r2SCAN predicts that nickel germanide (NiGe) in Pnma (MnP-type cell with c > a > b, [100] shear loading on (010), otherwise stress-free) has a length of the most stretched Ni–Ge bond at 17.5% shear strain of 2.753 Å, a length of the most stretched Ni–Ge bond at 18.6% shear strain of 2.793 Å and a length of the most stretched Ni–Ge bond at 21% shear strain of 2.884 Å.